Q: What does HSE give for the neutral As self-interstitial in monoclinic Al5As6Ga (P2, monoclinic) (24 atoms per supercell)?
A: The calculated energy of the lowest unoccupied state relative to the highest occupied state is 0.000 eV.